RuOF2* → RuF2* + O* on Ru(0001) by rev-vdW-DF2 (remark: further bonds break past the saddle) -> d(Ru–O) at the transition state for the bond being cleaved 2.48 angstrom, rigid-slab imaginary frequency at the first-order saddle point, given as a positive number 214 1/cm, net charge on the adsorbate at the saddle point (Bader partitioning) -1.21 e, zero-point energy contribution to the forward activation barrier -0.03 eV